1. substitutional N at the O site in a-InGaZnO with In:Ga:Zn = 1:1:2, at an O site originally bonded to Ga at 1.80 Å, Ga at 1.88 Å, Zn at 1.96 Å: r²SCAN (remark: a learned potential made the glass; not checked against measurements, and a related check on crystals missed; one site in one model) reaction energy for filling the oxygen vacancy with ½N₂ (charge state 0 → -1, Fermi level at the CBM, negative if favorable) -0.33 eV, reaction energy for filling the oxygen vacancy with ½N₂ (charge state +2 → -1, Fermi level at the CBM, negative if favorable) -0.13 eV
2. N-doped amorphous In-Ga-O (one N_O, In:Ga = 1:1), at an O site originally bonded to Ga at 1.83 Å, In at 2.09 Å, In at 2.10 Å: HSE (remark: a learned potential made the glass; not checked against measurements, and a related check on crystals missed; one site in one model) reaction energy for filling the oxygen vacancy with ½N₂ (charge state 0 → -1, Fermi level at the CBM, negative if favorable) 0.32 eV, reaction energy for filling the oxygen vacancy with ½N₂ (charge state +2 → -1, Fermi level at the CBM, negative if favorable) 0.95 eV
3. N-doped amorphous In-Zn-O (one N_O, In:Zn = 1:2), at an O site originally bonded to Zn at 1.92 Å, Zn at 1.99 Å, Zn at 2.06 Å, In at 2.28 Å: HSE06 (relaxed in HSE06) (remark: a learned potential made the glass; not checked against measurements, and a related check on crystals missed; one site in one model) reaction energy for filling the oxygen vacancy with ½N₂ (charge state 0 → -1, Fermi level at the CBM, negative if favorable) 0.73 eV, reaction energy for filling the oxygen vacancy with ½N₂ (charge state +2 → -1, Fermi level at the CBM, negative if favorable) 1.05 eV
4. substitutional nitrogen impurity (N_O) in amorphous InGaZnO₄, at an O site originally bonded to Zn at 1.91 Å, In at 2.16 Å, In at 2.16 Å, In at 2.29 Å: HISS (remark: a learned potential made the glass; not checked against measurements, and a related check on crystals missed; one site in one model) reaction energy for filling the oxygen vacancy with ½N₂ (charge state 0 → -1, Fermi level at the CBM, negative if favorable) -0.39 eV, reaction energy for filling the oxygen vacancy with ½N₂ (charge state +2 → -1, Fermi level at the CBM, negative if favorable) -1.95 eV
5. F-doped amorphous In-Zn-O (one F_O, In:Zn = 1:3), at an O site originally bonded to Zn at 1.98 Å, Zn at 2.03 Å, Zn at 2.04 Å, In at 2.06 Å: HSE06 (relaxed in HSE06) (remark: a learned potential made the glass; not checked against measurements; one site in one model) reaction energy for filling the oxygen vacancy with ½F₂ (charge state 0 → +1, Fermi level at the CBM, negative if favorable) -4.55 eV, reaction energy for filling the oxygen vacancy with ½F₂ (charge state +2 → +1, Fermi level at the CBM, negative if favorable) -3.96 eV
6. N-doped amorphous In-Zn-O (one N_O, In:Zn = 1:5), at an O site originally bonded to Zn at 1.95 Å, Zn at 1.96 Å, Zn at 1.96 Å, Zn at 2.01 Å: HISS (remark: a learned potential made the glass; not checked against measurements, and a related check on crystals missed; one site in one model) reaction energy for filling the oxygen vacancy with ½N₂ (charge state 0 → -1, Fermi level at the CBM, negative if favorable) -0.36 eV, reaction energy for filling the oxygen vacancy with ½N₂ (charge state +2 → -1, Fermi level at the CBM, negative if favorable) -0.14 eV
7. substitutional N at the O site in a-InGaZnO with In:Ga:Zn = 1:2:1, at an O site originally bonded to Ga at 1.95 Å, Ga at 1.98 Å, Zn at 2.03 Å, In at 2.16 Å: r²SCAN (remark: a learned potential made the glass; not checked against measurements, and a related check on crystals missed; one site in one model) reaction energy for filling the oxygen vacancy with ½N₂ (charge state 0 → -1, Fermi level at the CBM, negative if favorable) -0.05 eV, reaction energy for filling the oxygen vacancy with ½N₂ (charge state +2 → -1, Fermi level at the CBM, negative if favorable) -0.01 eV
8. substitutional F at the O site in a-InGaZnO with In:Ga:Zn = 2:1:1, mean over sites: HSE (remark: a learned potential made the glass; not checked against measurements) reaction energy for filling the oxygen vacancy with ½F₂ (charge state 0 → +1, Fermi level at the CBM, negative if favorable) -4.40 eV, reaction energy for filling the oxygen vacancy with ½F₂ (charge state +2 → +1, Fermi level at the CBM, negative if favorable) -4.48 eV
9. substitutional Cl at the O site in a-InGaZnO with In:Ga:Zn = 1:3:2, at an O site originally bonded to Ga at 1.84 Å, Zn at 1.98 Å, Ga at 2.01 Å, Zn at 2.16 Å: r²SCAN (remark: a learned potential made the glass; not checked against measurements; one site in one model; a lower form of another sort isn't counted) reaction energy for filling the oxygen vacancy with ½Cl₂ (charge state 0 → +1, Fermi level at the CBM, negative if favorable) -1.15 eV, reaction energy for filling the oxygen vacancy with ½Cl₂ (charge state +2 → +1, Fermi level at the CBM, negative if favorable) -0.88 eV
10. Cl-doped amorphous In-Zn-O (one Cl_O, In:Zn = 2:1), mean over sites: HSE06 (relaxed in HSE06) (remark: a learned potential made the glass; not checked against measurements) reaction energy for filling the oxygen vacancy with ½Cl₂ (charge state +2 → +1, Fermi level at the CBM, negative if favorable) -1.30 eV
11. Cl-doped amorphous In-Ga-O (one Cl_O, In:Ga = 1:2), mean over sites: HISS (remark: a learned potential made the glass; not checked against measurements) reaction energy for filling the oxygen vacancy with ½Cl₂ (charge state 0 → +1, Fermi level at the CBM, negative if favorable) -1.42 eV, reaction energy for filling the oxygen vacancy with ½Cl₂ (charge state +2 → +1, Fermi level at the CBM, negative if favorable) -2.21 eV
12. substitutional F at the O site in a-InGaZnO with In:Ga:Zn = 1:1:4, at an O site originally bonded to Ga at 1.82 Å, Zn at 1.90 Å, Zn at 1.94 Å: HSE (remark: a learned potential made the glass; not checked against measurements; one site in one model) reaction energy for filling the oxygen vacancy with ½F₂ (charge state 0 → +1, Fermi level at the CBM, negative if favorable) -4.03 eV, reaction energy for filling the oxygen vacancy with ½F₂ (charge state +2 → +1, Fermi level at the CBM, negative if favorable) -4.67 eV
13. substitutional F at the O site in a-InGaZnO with In:Ga:Zn = 4:2:3, at an O site originally bonded to Ga at 1.82 Å, Zn at 1.97 Å, Zn at 2.02 Å, In at 2.26 Å: HISS (remark: a learned potential made the glass; not checked against measurements; one site in one model) reaction energy for filling the oxygen vacancy with ½F₂ (charge state 0 → +1, Fermi level at the CBM, negative if favorable) -4.69 eV, reaction energy for filling the oxygen vacancy with ½F₂ (charge state +2 → +1, Fermi level at the CBM, negative if favorable) -4.81 eV
14. substitutional Cl at the O site in a-InGaZnO with In:Ga:Zn = 3:1:1, at an O site originally bonded to Zn at 2.07 Å, In at 2.12 Å, In at 2.16 Å, In at 2.22 Å: r²SCAN (remark: a learned potential made the glass; not checked against measurements; one site in one model) reaction energy for filling the oxygen vacancy with ½Cl₂ (charge state 0 → +1, Fermi level at the CBM, negative if favorable) -2.12 eV, reaction energy for filling the oxygen vacancy with ½Cl₂ (charge state +2 → +1, Fermi level at the CBM, negative if favorable) -1.83 eV
15. substitutional fluorine impurity (F_O) in amorphous In₂O₃, at an O site originally bonded to In at 2.09 Å, In at 2.14 Å, In at 2.17 Å: r²SCAN (remark: a learned potential made the glass; not checked against measurements; one site in one model) reaction energy for filling the oxygen vacancy with ½F₂ (charge state +2 → +1, Fermi level at the CBM, negative if favorable) -3.27 eV
16. F on O's site in amorphous In-Zn oxide (In:Zn = 1:1), at an O site originally bonded to Zn at 1.86 Å, Zn at 1.88 Å, In at 2.07 Å: HISS (remark: a learned potential made the glass; not checked against measurements; one site in one model) reaction energy for filling the oxygen vacancy with ½F₂ (charge state 0 → +1, Fermi level at the CBM, negative if favorable) -4.07 eV, reaction energy for filling the oxygen vacancy with ½F₂ (charge state +2 → +1, Fermi level at the CBM, negative if favorable) -5.79 eV
17. F-doped amorphous Ga-Zn-O (one F_O, Ga:Zn = 5:1), at an O site originally bonded to Ga at 1.90 Å, Ga at 1.92 Å, Zn at 2.01 Å, Zn at 2.12 Å: DD-PBE0 (remark: a learned potential made the glass; not checked against measurements; one site in one model) reaction energy for filling the oxygen vacancy with ½F₂ (charge state 0 → +1, Fermi level at the CBM, negative if favorable) -3.31 eV, reaction energy for filling the oxygen vacancy with ½F₂ (charge state +2 → +1, Fermi level at the CBM, negative if favorable) -6.13 eV
18. substitutional N at the O site in a-InGaZnO with In:Ga:Zn = 1:4:1, at an O site originally bonded to Ga at 1.82 Å, Zn at 1.96 Å, In at 2.08 Å: r²SCAN (remark: a learned potential made the glass; not checked against measurements, and a related check on crystals missed; one site in one model) reaction energy for filling the oxygen vacancy with ½N₂ (charge state 0 → -1, Fermi level at the CBM, negative if favorable) 0.73 eV, reaction energy for filling the oxygen vacancy with ½N₂ (charge state +2 → -1, Fermi level at the CBM, negative if favorable) -0.51 eV
19. substitutional nitrogen impurity (N_O) in amorphous Ga₂O₃, at an O site originally bonded to Ga at 1.83 Å, Ga at 1.93 Å, Ga at 1.95 Å: HSE06 (relaxed in HSE06) (remark: a learned potential made the glass; not checked against measurements, and a related check on crystals missed; one site in one model) reaction energy for filling the oxygen vacancy with ½N₂ (charge state 0 → -1, Fermi level at the CBM, negative if favorable) -1.43 eV, reaction energy for filling the oxygen vacancy with ½N₂ (charge state +2 → -1, Fermi level at the CBM, negative if favorable) -2.60 eV
20. substitutional Cl at the O site in a-InGaZnO with In:Ga:Zn = 4:1:1, mean over sites: HSE06 (relaxed in HSE06) (remark: a learned potential made the glass; not checked against measurements; the sites that gave a value needn't be typical) reaction energy for filling the oxygen vacancy with ½Cl₂ (charge state +2 → +1, Fermi level at the CBM, negative if favorable) -0.97 eV
21. substitutional N at the O site in a-InGaZnO with In:Ga:Zn = 2:1:2, at an O site originally bonded to Ga at 1.82 Å, In at 2.17 Å, In at 2.27 Å, In at 2.31 Å: HSE (remark: a learned potential made the glass; not checked against measurements, and a related check on crystals missed; one site in one model) reaction energy for filling the oxygen vacancy with ½N₂ (charge state 0 → -1, Fermi level at the CBM, negative if favorable) -0.28 eV, reaction energy for filling the oxygen vacancy with ½N₂ (charge state +2 → -1, Fermi level at the CBM, negative if favorable) -0.29 eV
22. F on O's site in amorphous In-Ga-Zn oxide (In:Ga:Zn = 1:3:6), at an O site originally bonded to Ga at 1.82 Å, Ga at 1.90 Å, Zn at 2.02 Å: r²SCAN (remark: a learned potential made the glass; not checked against measurements; one site in one model) reaction energy for filling the oxygen vacancy with ½F₂ (charge state 0 → +1, Fermi level at the CBM, negative if favorable) -4.53 eV, reaction energy for filling the oxygen vacancy with ½F₂ (charge state +2 → +1, Fermi level at the CBM, negative if favorable) -4.69 eV
23. Cl on O's site in amorphous In-Ga-Zn oxide (In:Ga:Zn = 5:1:6), at an O site originally bonded to Zn at 1.94 Å, Zn at 1.97 Å, Zn at 2.03 Å, In at 2.10 Å: r²SCAN (remark: a learned potential made the glass; not checked against measurements; one site in one model) reaction energy for filling the oxygen vacancy with ½Cl₂ (charge state 0 → +1, Fermi level at the CBM, negative if favorable) -2.50 eV, reaction energy for filling the oxygen vacancy with ½Cl₂ (charge state +2 → +1, Fermi level at the CBM, negative if favorable) -1.43 eV
24. F on O's site in amorphous Ga-Zn oxide (Ga:Zn = 1:5), at an O site originally bonded to Zn at 1.89 Å, Zn at 1.94 Å, Zn at 1.96 Å, Zn at 2.19 Å: HSE06 (relaxed in HSE06) (remark: a learned potential made the glass; not checked against measurements; one site in one model) reaction energy for filling the oxygen vacancy with ½F₂ (charge state 0 → +1, Fermi level at the CBM, negative if favorable) -3.63 eV, reaction energy for filling the oxygen vacancy with ½F₂ (charge state +2 → +1, Fermi level at the CBM, negative if favorable) -4.45 eV
25. N on O's site in amorphous Ga-Zn oxide (Ga:Zn = 1:2), at an O site originally bonded to Ga at 1.83 Å, Ga at 1.85 Å, Zn at 1.99 Å: r²SCAN (remark: a learned potential made the glass; not checked against measurements, and a related check on crystals missed; one site in one model) reaction energy for filling the oxygen vacancy with ½N₂ (charge state 0 → -1, Fermi level at the CBM, negative if favorable) -0.47 eV, reaction energy for filling the oxygen vacancy with ½N₂ (charge state +2 → -1, Fermi level at the CBM, negative if favorable) -1.50 eV
26. Cl on O's site in amorphous In-Ga-Zn oxide (In:Ga:Zn = 2:3:1), at an O site originally bonded to Ga at 1.84 Å, Ga at 1.87 Å, In at 2.07 Å: DD-PBE0 (remark: a learned potential made the glass; not checked against measurements; one site in one model) reaction energy for filling the oxygen vacancy with ½Cl₂ (charge state 0 → +1, Fermi level at the CBM, negative if favorable) -0.51 eV, reaction energy for filling the oxygen vacancy with ½Cl₂ (charge state +2 → +1, Fermi level at the CBM, negative if favorable) -2.99 eV
27. F on O's site in amorphous In-Ga-Zn oxide (In:Ga:Zn = 3:1:2), at an O site originally bonded to Ga at 1.80 Å, In at 2.07 Å, In at 2.24 Å: HSE06 (relaxed in HSE06) (remark: a learned potential made the glass; not checked against measurements; one site in one model) reaction energy for filling the oxygen vacancy with ½F₂ (charge state 0 → +1, Fermi level at the CBM, negative if favorable) -4.37 eV, reaction energy for filling the oxygen vacancy with ½F₂ (charge state +2 → +1, Fermi level at the CBM, negative if favorable) -4.11 eV
28. F-doped amorphous In-Ga-O (one F_O, In:Ga = 3:1), at an O site originally bonded to In at 2.15 Å, In at 2.16 Å, In at 2.17 Å, In at 2.21 Å: HISS (remark: a learned potential made the glass; not checked against measurements; one site in one model) reaction energy for filling the oxygen vacancy with ½F₂ (charge state 0 → +1, Fermi level at the CBM, negative if favorable) -4.74 eV, reaction energy for filling the oxygen vacancy with ½F₂ (charge state +2 → +1, Fermi level at the CBM, negative if favorable) -5.36 eV
29. N on O's site in amorphous Ga-Zn oxide (Ga:Zn = 2:1), at an O site originally bonded to Ga at 1.84 Å, Ga at 1.88 Å, Zn at 1.96 Å: HISS (remark: a learned potential made the glass; not checked against measurements, and a related check on crystals missed; one site in one model) reaction energy for filling the oxygen vacancy with ½N₂ (charge state 0 → -1, Fermi level at the CBM, negative if favorable) -1.22 eV, reaction energy for filling the oxygen vacancy with ½N₂ (charge state +2 → -1, Fermi level at the CBM, negative if favorable) -3.16 eV
30. substitutional F at the O site in a-InGaZnO with In:Ga:Zn = 3:2:1, at an O site originally bonded to Ga at 1.85 Å, Ga at 1.97 Å, In at 2.25 Å, In at 2.63 Å: HSE (remark: a learned potential made the glass; not checked against measurements; one site in one model) reaction energy for filling the oxygen vacancy with ½F₂ (charge state 0 → +1, Fermi level at the CBM, negative if favorable) -4.15 eV, reaction energy for filling the oxygen vacancy with ½F₂ (charge state +2 → +1, Fermi level at the CBM, negative if favorable) -3.91 eV
31. Cl-doped amorphous In-Ga-O (one Cl_O, In:Ga = 1:5), at an O site originally bonded to Ga at 1.89 Å, Ga at 1.93 Å, Ga at 2.06 Å, Ga at 2.28 Å: r²SCAN (remark: a learned potential made the glass; not checked against measurements; one site in one model; includes a lasting rearrangement of the glass; a lower form of another sort isn't counted) reaction energy for filling the oxygen vacancy with ½Cl₂ (charge state 0 → +1, Fermi level at the CBM, negative if favorable) -2.18 eV, reaction energy for filling the oxygen vacancy with ½Cl₂ (charge state +2 → +1, Fermi level at the CBM, negative if favorable) -1.49 eV